DFT results

Task: estimate the HSE06 ΔSCF on r2SCAN+rVV10 geometries result for a surface In atom (bonded to 5 O, and to Cl of the adsorbate; 0.8 Å below the adsorbate-free surface's top heavy atom) beside reacted HfCl4 (split into Cl3Hf (on In and O) and Cl (on In)) on adsorbate-free In2O3(111) in the bixbyite structure (surface coverage 0.56 nm⁻²) (remark: its lab check passed, but had no case like this; its calibration, in a metal, may not carry over; other products may be lower).
Answer: In 3d5/2 BE (vs. E_vac of the adsorbate-free surface, one-point calibration to experiment) 449.28 eV